Computed values

Compound, System, Functional, Remark, Segregation energy relative to a substitutional site in bulk Rh (negative = favorable segregation) [eV]
Cl at the Σ5 symmetric tilt grain boundary on the (310) plane with [001] tilt axis in fcc Rh, "substituting on the most compressed Rh site, one solute atom per 0.91 nm²", r2SCAN, this method missed its lab check, -0.01